DFT results

[DFT (r2SCAN)] PtUO₄ (Immm), temperature: 600, doping: 20: PF(best axis)/PF(polycrystal) for hole doping = 1.85